Calculated properties

1. Na4Li4HfSnO8 [P-1]: DFT (r2SCAN) electron effective mass m* 0.48 mₑ
2. ZnHg3S2Se2 [Fmm2]: hybrid DFT (HSE06) electron effective mass m* 0.06 mₑ
3. NbSeSH [R3m, No. 160], -4.5% axial strain in the [11-20] direction: DFT (r2SCAN) (remark: doubtful) electron effective mass m* 0.66 mₑ
4. PbTl2Se2O8 [R-3m, No. 166]: r2SCAN+rVV10 electron effective mass m* 0.62 mₑ